Simulation summary

## Zr15GeO32 (space group P1)
r²SCAN results
density: 5.76 g/cm³
energy above competing phases: 26 meV/atom
cohesive energy: 7.35 eV/atom

## AlKSb4 (space group #62)
r2SCAN+rVV10 results
density: 4.66 g/cm³
energy above competing phases: -20 meV/atom
cohesive energy: 2.95 eV/atom

## CInSm3 (space group #221)
r²SCAN results
density: 7.47 g/cm³
energy above competing phases: -79 meV/atom
states at Fermi level: 0.20 per eV per atom

## CuPtTe4 (space group #10)
r2SCAN+rVV10 results
density: 8.77 g/cm³
energy above competing phases: 20 meV/atom
cohesive energy: 3.59 eV/atom
states at Fermi level: 0.49 per eV per atom

## D019 MoRh3
r²SCAN results
density: 12.00 g/cm³
cohesive energy: 5.75 eV/atom
states at Fermi level: 0.836 per eV per atom

## C2NbSc (space group #166)
r²SCAN results
density: 5.71 g/cm³
energy above competing phases: -39 meV/atom
cohesive energy: 7.16 eV/atom
states at Fermi level: 0.13 per eV per atom

## MgO4Ru (space group #13)
r²SCAN results
density: 4.91 g/cm³
energy above competing phases: 42 meV/atom
cohesive energy: 4.82 eV/atom

## InRu4Zr3 (space group #166)
r²SCAN results
density: 9.68 g/cm³
energy above competing phases: -47 meV/atom
cohesive energy: 6.21 eV/atom
states at Fermi level: 0.45 per eV per atom

## AcLa3 (space group #139)
r²SCAN results
density: 6.82 g/cm³
cohesive energy: 3.81 eV/atom
states at Fermi level: 1.94 per eV per atom

## RbZn11 (space group I41/amd)
r²SCAN results
density: 6.75 g/cm³
energy above competing phases: 51 meV/atom
cohesive energy: 1.44 eV/atom
states at Fermi level: 0.22 per eV per atom

## B2HfO5 (space group #14)
r²SCAN results
density: 6.85 g/cm³
energy above competing phases: -24 meV/atom
cohesive energy: 7.16 eV/atom

## MoRe2Ti3 (space group #65)
r²SCAN results
density: 11.15 g/cm³
energy above competing phases: 81 meV/atom
cohesive energy: 6.08 eV/atom
states at Fermi level: 1.21 per eV per atom

## kesterite Ag2ZnGeS4 (space group I-4)
r2SCAN+rVV10 results
density: 4.73 g/cm³
energy above competing phases: -10 meV/atom
cohesive energy: 3.52 eV/atom
experimental value: Ag2ZnGeS4 (tetragonal): density = 4.6799 g/cm³ (calculated from X-ray lattice parameters)

## NdNiSnH (space group Pnma)
r2SCAN+rVV10 results
density: 8.13 g/cm³
energy above competing phases: -30 meV/atom
states at Fermi level: 0.41 per eV per atom

## CeCuGe (space group #194)
r²SCAN results
density: 7.22 g/cm³
energy above competing phases: -65 meV/atom
cohesive energy: 4.61 eV/atom
states at Fermi level: 0.29 per eV per atom

## AgW23N48 (space group C2)
r²SCAN results
density: 5.51 g/cm³
cohesive energy: 5.92 eV/atom

## Co8N (space group #225)
r²SCAN results
density: 8.75 g/cm³
energy above competing phases: 86 meV/atom
cohesive energy: 4.65 eV/atom
states at Fermi level: 0.77 per eV per atom

## IrLi2Si3 (space group #194)
r²SCAN results
density: 5.70 g/cm³
energy above competing phases: -27 meV/atom
cohesive energy: 4.56 eV/atom
states at Fermi level: 0.24 per eV per atom

## Ti4TaN4 (space group I4/m)
r2SCAN+rVV10 results
density: 7.49 g/cm³
energy above competing phases: 40 meV/atom
cohesive energy: 7.01 eV/atom
states at Fermi level: 0.39 per eV per atom

## InMg7O16V8 (space group #2)
HSE results
density: 4.94 g/cm³
energy above competing phases: 141 meV/atom

## AsGaSZn (space group #160)
optB86b-vdW results
density: 4.67 g/cm³
energy above competing phases: 38 meV/atom

## AuO2Rb (space group #63)
r²SCAN results
density: 6.03 g/cm³
energy above competing phases: -116 meV/atom
cohesive energy: 3.35 eV/atom
experimental value: density = 6.2 g/cm³ (KCuO2 type, X-ray diffraction)

## Se12Te17 (space group #1)
r2SCAN+rVV10 results
density: 5.80 g/cm³
energy above competing phases: 20 meV/atom
cohesive energy: 2.58 eV/atom

## In2Pd (space group #225)
r2SCAN+rVV10 results
density: 8.67 g/cm³
cohesive energy: 3.72 eV/atom
states at Fermi level: 0.361 per eV per atom